Simulation summary

low-density amorphous InGaZnO$_4$ (4.75 g/cm³), Ga atom (neighbours O at 1.83, 1.85 and 1.92 Å; H at 1.61 Å; nearest metal In at 2.90 Å; 1.61 Å from the defect) at interstitial H (charge -1; as H on metal; nearest metals Ga at 1.6 Å, In at 2.2 Å, Zn at 3.5 Å, Zn at 3.8 Å and In at 4.0 Å) | r2SCAN ΔSCF (remark: not checked against measurements; a learned potential made the glass; usually not the lowest form at this charge; without the cell's charged background, about 0.2 eV higher per unit of positive charge) | Ga 2p chemical shift in binding energy, referenced to the average of all Ga sites in the defect-free film -0.02 eV